Computed values

gaseous SnF4(NHMe2), name: (dimethylamine)tetrafluorotin by binary-encounter-Bethe (BEB) theory on G0W0 levels//ωB97X-D3(BJ) (remark: not checked against measurements) => total electron-impact ionization cross section at 200 eV 13.4 Å², total electron-impact ionization cross section at 500 eV 8.44 Å², total electron-impact ionization cross section at 1000 eV 5.27 Å²
gaseous ClCN, name: cyanogen chloride by binary-encounter-Bethe (BEB) theory on G0W0 levels//ωB97X-D3(BJ) (remark: not checked against measurements) => total electron-impact ionization cross section at 200 eV 4.91 Å², total electron-impact ionization cross section at 500 eV 2.92 Å², total electron-impact ionization cross section at 1000 eV 1.78 Å²